Computed values

KInO (space group C2/m, no. 12); r²SCAN; electron-phonon coupling λ with 0.05 electrons per atom in r2SCAN: 0.24; logarithmic mean energy of the phonons that couple with 0.05 electrons per atom in r2SCAN: 15.9 meV; superconducting temperature by anisotropic theory with 0.05 electrons per atom in r2SCAN: 0.0 K; superconducting temperature with 0.05 electrons per atom in r2SCAN: 0.0 K